Calculated properties

Calculations on Mg2Co2P [P4/mbm] with DFT-r2SCAN yield an ωp of 2.16 eV, an rms Fermi velocity ⟨v_F²⟩^(1/2) of 3.29 ×10⁵ m/s, an electrical resistivity times electron MFP of 37.7 ×10⁻¹⁶ Ω m², a lowest plasma frequency ωp of 2.02 eV, a largest intraband plasma frequency of 2.23 eV and a resistivity–mean free path product along the best axis of 33.8 ×10⁻¹⁶ Ω m².
With r2SCAN+rVV10, we obtain for RbYCu2Sb2 [P-3m1] an ωp of 2.15 eV, an rms Fermi velocity ⟨v_F²⟩^(1/2) of 4.91 ×10⁵ m/s, an electrical resistivity times electron MFP of 60.6 ×10⁻¹⁶ Ω m², a lowest plasma frequency ωp of 0.30 eV, a largest intraband plasma frequency of 2.62 eV and a resistivity–mean free path product along the best axis of 41.0 ×10⁻¹⁶ Ω m².